Q: What does r2SCAN on PBEsol geometries give for site-exchange disorder in Al3Li in Pm-3m, cubic (long-range order parameter 0.00, where 1 is ordered and 0 random)?
A: The rough share of the projected density of states at the Fermi level (on Li) is 17 % and the rough share of the projected density of states at the Fermi level (on Al) is 83 %.

Q: What does rev-vdW-DF2 give for the reaction Mo((CH3)3CN)2(N(CH3)2)(NH)* → Mo((CH3)3CN)2(N(CH3)2)N* + H* on Mo/N-terminated β-Mo2N(001) (remark: this method puts whole depositions too far uphill; the program warned about an electronic state)?
A: The reaction energy (each species adsorbed separately) is 0.12 eV.

Task: estimate the ωB97M-V//ωB97X-D3(BJ) result for gaseous LuMe2 (name: dimethyllutetium).
Answer: change in the cation's energy on relaxing from the neutral's geometry -0.10 eV and change in the anion's energy on relaxing from the neutral's geometry -0.03 eV

Q: What does rev-vdW-DF2//r2SCAN+rVV10 give for the reaction O-H* + MoO2Cl2 → O-MoO2Cl* + HCl at a full inhibitor layer of aniline (bound by aniline + OH* → C6H6N* + H2O; 4.2 per nm²), less one molecule per cell, on amorphous HfO2 film surface with an areal OH density of 6.7/nm² (1.19 nm² cell) (remark: not checked against measurements; a higher saddle may lie on the way; one patch of a glass that a learned potential made)?
A: The transition-state energy (relative to the separated reactants) is 0.16 eV, the activation barrier (from the adsorbed state) is 1.03 eV and the shift of the transition-state energy by the inhibitor (inhibited less uninhibited surface, each at its best site) is 0.96 eV.

Task: estimate the GGA-PBEsol result for chromium at a substitutional site in hcp Co (remark: the same calculation in RPBE missed its lab check).
Answer: lowest principal value of the elastic dipole (positive if it expands the crystal) -2.1 eV, middle principal value of the elastic dipole (positive if it expands the crystal) 0.0 eV and highest principal value of the elastic dipole (positive if it expands the crystal) 0.0 eV

Task: estimate the r2SCAN+rVV10 result for Ba-doped polar orthorhombic ZrO2 (Pca2₁) with Ba on 3.12% of cation sites and charge-compensating vacancies on 1.56% of O sites ((111) film at +3% biaxial strain, one quasi-random Zr31BaO63 cell, uniform polarization reversal with oxygen crossing the cation planes, through Pbcm).
Answer: volume per cation site (at the transition state) 34.85 Å³ and theoretical band gap (at the transition state) 3.88 eV

Q: What does one-shot HSE06 on r2SCAN+rVV10 orbitals and geometries give for a vacuum-separated ZrO2 (-111) slab containing 5 cation layers and constructed from the monoclinic structure (space group P21/c) (with 2 × (O replaced by 2 F) on each face per 44 Å² cell) (remark: not checked against measurements)?
A: The surface energy (mean of both faces, relative to the crystal and free HF and H2O at 0 K) is -0.31 J/m2, the energy relative to the bulk monoclinic (P21/c) phase and free HF and H2O at 0 K is -86.2 meV per cation, the energy change from the bare film (per O replaced by 2 F, taking up HF and giving off H2O, negative if favorable) is -1.876 eV and the change in ionisation energy from the bare film (from the bulk band edge, mean of both faces) is 1.48 eV.

Task: estimate the PBEsol on rescaled r2SCAN geometries (VASP) result for interstitial He at the I3 (T2) stacking fault on (0001) in Si in P63/mmc, hexagonal (charge 0) (remark: not checked against measurements).
Answer: segregation energy (on the lowest site in or beside the fault, negative if bound) -0.003 eV

Q: What does harmonic transition-state theory on optB88-vdW//rev-vdW-DF2 give for the reaction Ti(NH3)Cl2* → Ti(NH3)Cl* + Cl* on N/Ti-terminated TiN(100) (remark: the same calculation in rev-vdW-DF2 missed its lab check on barriers)?
A: The log10 of the forward rate constant in s⁻¹ (200 °C) is 1.5, the log10 of the forward rate constant in s⁻¹ (300 °C) is 3.6 and the log10 of the forward rate constant in s⁻¹ (400 °C) is 5.0.

Q: What does r2SCAN+rVV10 give for an inhibitor layer of acetylacetone (enol) (bound by Hacac → C5H7O2* + ½ H2) on pristine Pt(111) (1.67 nm² cell) (remark: this method missed its lab check on layers' densities and losses; the first product reacted further)?
A: The saturation coverage (until sites run out or further molecules gain over 0.9 eV less than the first) is 2.4 molecules per nm².

Q: What does transition-state theory on ωB97M-V//r2SCAN+rVV10 give for the etch step *Ga + *OH + HF(g) → *Ga-F + H2O(g) (HF turning OH into H2O) on GaAs(110), with one OH on each top Ga and one H on each top As (1.35 nm² cell) (remark: not checked against measurements; the products lie above the transition state; the surface is metastable, as it has a lower form)?
A: The log10 of the rate of crossing the barrier in s⁻¹ (from the gas at 1 Torr, per free site, 600 °C) is 3.9, the log10 of the rate constant of crossing the barrier in s⁻¹ (from the adsorbed state, 25 °C) is 6.4, the log10 of the rate constant of crossing the barrier in s⁻¹ (from the adsorbed state, 250 °C) is 8.8 and the log10 of the rate constant of crossing the barrier in s⁻¹ (from the adsorbed state, 600 °C) is 10.0.

Task: estimate the rev-vdW-DF2 result for the transition-state structure for C diffusing into CoAl(110) (Al/Co termination) (1.5 C atoms/nm², between its most stable site up to 2.15 Å deep and that 2.15 to 4.3 Å deep).
Answer: height of C above the clean surface's top atoms -2.57 Å, distance from C to the nearest Co 1.75 Å, distance from C to the nearest Al 1.94 Å and Bader charge of C -1.64 e

Task: estimate the r²SCAN result for In-site-doped In2O3 (Ia-3) with [Ta]/([Ta] + [In]) = 3.12% (9.5×10²⁰ cm⁻³) (periodic array of neutral dopants, site beside 6 O, at the undoped r2SCAN lattice, site symmetry 2, no spin-orbit coupling) (remark: not checked against measurements; another form is close in energy, and other methods may prefer it).
Answer: shift of the valence band edge on doping (aligned at the host's cores) -0.079 eV, spectral weight kept by the valence band edge 89 %, share of the valence band edge on Ta 0.0 %, shift of the conduction band edge on doping (aligned at the host's cores) -0.021 eV, spectral weight kept by the conduction band edge 99 % and share of the conduction band edge on Ta 0.7 %

Q: What does transition-state theory on rev-vdW-DF2//r2SCAN+rVV10 give for the reaction C6H9* + H2 → hexyne + H* at a full inhibitor layer of 3-hexyne (bound by hexyne → C6H9* + ½ H2; 2.7 per nm²) on pristine Cu(111) (1.48 nm² cell, gas at 10 Pa) (remark: r2SCAN+rVV10 missed its lab check on layers' densities and losses; a higher saddle may lie on the way; the loss may only thin the layer)?
A: The log10 of the net rate per site in s⁻¹, ignoring competing reactions (150 °C) is -5.0, the log10 of the net rate per site in s⁻¹, ignoring competing reactions (250 °C) is -3.5, the log10 of the net rate per site in s⁻¹, ignoring competing reactions (350 °C) is -2.4 and the log10 of the net rate per site in s⁻¹, ignoring competing reactions (450 °C) is -1.6.

Task: estimate the HSE06+rVV10 on r2SCAN+rVV10 geometries result for one Ni atom on free-standing pristine monolayer h-BN, at 6% biaxial tension (remark: not checked against measurements).
Answer: barrier to pass through the sheet from where it lands 2.11 eV

Task: estimate the r2SCAN+rVV10//rev-vdW-DF2 result for Rh(CH2CHCHCH2)Cp adsorbed on Rh(211) precovered with 11.2 H per nm² (1.78 nm² cell) (remark: the same calculation in rev-vdW-DF2 missed its lab check on clean surfaces; the slab's lower magnetic state isn't used; it binds differently on the clean surface).
Answer: change in adsorption energy from the clean surface (positive if weaker) 0.92 eV

Q: What does rev-vdW-DF2 give for HBr adsorbed on the (131) surface of C54-phase TiSi2 with mixed Si/Ti termination (lattice parameters a < b < c) (remark: some starts fell apart, so it may be short-lived)?
A: The shortest bond from adsorbate Br to surface Ti is 2.89 Å and the Br-H bond length within the adsorbate is 1.46 Å.

Task: estimate the r2SCAN+rVV10 result for one Ar atom in a-SiOₓ (x = 1.75, Si40O70 model) (at one cell's lowest site, centred 3.38 Å from the nearest atom of the undisturbed glass, closest contact Ar to O 3.41 Å) (remark: not checked against measurements; the glass is a bond-switching model).
Answer: solution energy (from the free gas, negative if bound) -0.28 eV and zero-point correction to the solution energy 0.01 eV

Task: estimate the r²SCAN result for an O atom (bonded to 2 In, 1 Ga and 1 Zn; 2.55 Å from the defect) at interstitial H (charge -1; as H on metal; nearest metals Zn at 1.7 Å, In at 1.8 Å, Zn at 2.8 Å, In at 2.8 Å and Ga at 2.9 Å) in glassy InGaZnO4 (remark: such values missed their lab check; a learned potential made the glass; usually not the lowest form at this charge).
Answer: quadrupole coupling C_Q of ¹⁷O -2.47 MHz and field-gradient asymmetry η 0.38

Q: What does rev-vdW-DF2//r2SCAN+rVV10 give for the reaction APTES → C9H22NO3Si* + H* (by C-H scission; APTES = (3-aminopropyl)triethoxysilane) on pristine Ru(0001) (1.01 nm² cell) (remark: not checked against measurements)?
A: The reaction energy (from the separated reactants to the adsorbed products, with the surface annealed) is -2.68 eV.

Task: estimate the PBEsol on HSE06 geometries result for the iron interstitial in α-Al2O3 (charge 0, spin 1, about S6 symmetry, nucleus: Al with 6 O at 1.85 to 1.98 Å, 2.79 Å from the atom with the most spin, mean of 6 alike).
Answer: quadrupole coupling eQVzz/h of ²⁷Al 1.75 MHz and net spin on the atom (in its Voronoi cell) -0.003 electrons

Q: What does r²SCAN give for an Ba-atom interstitial in amorphous SiCN:H film material with hydrogen concentration of 39 at.% (charge +2, mean over cells' lowest sites) (remark: the glass is a bond-switching model)?
A: The Bader charge of Ba is 1.61 e and the net spin moment is 0 μB.

Task: estimate the optB88-vdW//rev-vdW-DF2 result for the reaction Rh(Cp)* → Rh(cyclo[CCHCHCHCH])* + H* on Si-terminated MnP-type RhSi(011) (axes b < a < c) (remark: this method puts whole depositions too far uphill).
Answer: reaction energy (each species adsorbed separately) 0.35 eV

Q: What does r²SCAN give for a silicon-on-hafnium antisite in zircon-type HfSiO4 (charge 0, Cs symmetry, atom: the defect's Si, with 5 O and 1 Si as neighbours) (remark: the structure may be metastable in r2SCAN)?
A: The single-atom (Einstein) wavenumber (stiffest axis, with all other atoms held) is 500 cm-1, the single-atom (Einstein) wavenumber (middle axis, with all other atoms held) is 472 cm-1 and the single-atom (Einstein) wavenumber (softest axis, with all other atoms held) is 403 cm-1.

Q: What does HSE give for Au on Si's site in alpha-quartz SiO2 in P3221 (charge 0, spin 1/2, about C1 symmetry, nucleus: O with 2 Si at 1.61 to 1.62 Å, 6.05 Å from the atom with the most spin)?
A: The principal ¹⁷O hyperfine value (smallest in size) is 4.76 MHz, the principal ¹⁷O hyperfine value (middle in size) is 4.80 MHz, the principal ¹⁷O hyperfine value (largest in size) is -10.8 MHz and the core-polarization part of the isotropic ¹⁷O hyperfine coupling is 4.23 MHz.

Q: What does HSE give for a lanthanum atom occupying a hafnium lattice site in ordered Hf0.5Zr0.5O2 in P-1, triclinic (an ordered alloy) (remark: not checked against measurements)?
A: The highest stable charge is 1 e and the lowest stable charge is -1 e.

Task: estimate the r2SCAN+rVV10 result for the reaction 1/2 F2(g) → F(surface) on initially bare Mo(100), after adsorbing 7.6 F per nm² (0.79 nm² cell) (remark: this method missed its lab check; r2SCAN+rVV10's magnetism here may be an artefact).
Answer: mean reaction energy (from zero up to this coverage) -4.60 eV and mean reaction energy (from 5.1 per nm² up to this coverage) -4.63 eV

Q: What does PBE0-D3(BJ)//ωB97X-D3(BJ) give for gaseous AsCl2 (name: arsenic dichloride) (remark: not checked against measurements)?
A: The vertical ionization energy is 8.79 eV, the adiabatic ionization energy is 8.67 eV and the vertical electron affinity is 1.45 eV.

Task: estimate the r2SCAN+rVV10 result for SiMe3(NMe2) adsorbed on fluorinated wurtzite ZnO(10-10), with 11.9 F per nm² (coverage 0.75 per nm², intact) (remark: the surface is metastable, as it has a lower form; a bond of the surface opens).
Answer: net Bader charge on the adsorbate 0.22 e and vacuum level shift on adsorption -1.66 eV

Task: estimate the ωB97X-D3(BJ) result for gaseous SiHF2 (name: difluorosilyl radical).
Answer: zero-point energy 0.359 eV

Q: What does r²SCAN give for wurtzite-structure AlN containing 16.7 at.% magnesium and 16.7 at.% silicon relative to total cations ((0001) film at +3% biaxial strain, one quasi-random Al32Mg8Si8N48 cell) (remark: not checked against measurements)?
A: The lattice constant a is 3.214 Å and the lattice constant c is 4.894 Å.

Q: What does PBE0-D3(BJ) give for the gas-phase reaction NbEt5 → NbEt4 + Et (remark: not checked against measurements)?
A: The bond dissociation enthalpy at 298 K is 172.7 kJ/mol and the reaction entropy at 298 K and 1 bar is 245 J/(mol K).